DFT results

gas-phase electron-impact dissociative ionization e + SiHBrI → SiHI⁺ + Br + 2e by r2SCAN-D4//ωB97X-D3(BJ) (remark: not checked against measurements) => thermochemical threshold Eth(0 K) 11.51 eV
gas-phase dissociative electron attachment e⁻ + SiF3(OSiMe3) → SiF2(OSiMe3) + F⁻ by PBE0-D3(BJ)//ωB97X-D3(BJ) (remark: not checked against measurements) => thermochemical threshold Eth(0 K) 3.57 eV